First-principles data

ReSSe [P6₃mc] by PBE+D3(BJ) -> volume 17.9 Å³/atom
Co₃Fe₃Mn₂ [Pmm2] by DFT (LDA) (remark: doubtful) -> volume 9.7 Å³/atom
SnZn₅ [R32] by DFT-PBE -> volume 18.7 Å³/atom
KO₆ScTi₂ [Amm2] by DFT-PBE -> volume 12.3 Å³/atom